DFT results

compound & symmetry & functional & remark & formation energy [eV/atom] \\
\hline
Ba6GeO8 & Fm-3m, #225 & DFT (PBEsol) & doubtful: two programs disagree under PBEsol & -2.37 \\
AgBO2 & I-42d, #122 & HSE06 hybrid DFT & doubtful: it includes the strain energy of another functional's geometry & -1.50 \\
Sb2STeSe & P2/m, #10 & r2SCAN+D3(BJ) & - & -0.25 \\
HfTi5C3N3 & P4mm, #99 & MS-B86bl & - & -1.28 \\
Ti2ZnN & R-3m, #166 & PET-OMat-S (machine-learned potential) & - & -1.06 \\
BaCoRhGe2 & I-4m2, #119 & TPSS & - & -0.54 \\
Ni2Ru3 & R-3m, #166 & MACE-MPA-0 (machine-learned potential) & - & 0.16 \\
Au3Sn & Pmmn, #59 & r2SCAN+SOC & doubtful: it includes the strain energy of another functional's geometry & 0.00 \\